Simulation summary

Y3IrPtAgIn3 (P3), neutral In interstitial, 27-atom cell / r²SCAN+SOC / mean density of states in a window of roughly ±0.4 eV centred on EF 0.467 states/eV per atom
H2HgNCl (Pmma), neutral H interstitial, 40-atom cell / r²SCAN+D3(BJ) / calculated maximum bandgap in the neighbourhood of the Fermi energy 1.477 eV / calculated highest occupied to lowest unoccupied eigenvalue gap 0.451 eV